Calculated properties

At the DFT-PBE level, ordered Zr₀.₅Ti₀.₅O₂ (I-4m2) shows a mean electronic relative permittivity of 5.592. According to DFT-PBEsol, BaTeO3 (P21/m) has a mean electronic relative permittivity of 4.179 and a long-wavelength refractive index (mean over directions) of 2.044. At the DFT-PBE level, ordered Mg₀.₅Zn₀.₅Sn₀.₅Si₀.₅O₃ (R3) shows a mean electronic relative permittivity of 3.937, a long-wavelength refractive index (mean over directions) of 1.984 and a birefringence (extraordinary less ordinary index) of -0.094. According to DFT-PBE, LiSbTi₂O₆ (R3) has a mean electronic relative permittivity of 6.522, a long-wavelength refractive index (mean over directions) of 2.554 and a birefringence (extraordinary less ordinary index) of -0.353.